When the reaction Si-O + H2 → Si-H + H-O of one molecule with one Si-O bond in non-crystalline ZrSiO4 (single site picked for low TS energy, d(Si–O) = 1.61 Å, attacked Si coordination 4 O, leaving O coordination 1 Si + 1 Zr, ∠Si–O–Zr = 126°) is calculated with r2SCAN+rVV10 (remark: a learned potential made the glass; the attacked bond doesn't fully break), the zero-point correction to the reaction energy (from the free gas and the empty glass) is 0.25 eV.